Calculated properties

[PET-OMat-S (machine-learned potential)] Zn4TaNbO9 in P3c1: volume = 11.4 Å³/atom
[PET-OMat-S (machine-learned potential)] EuRu2SiP in I4mm: volume = 17.1 Å³/atom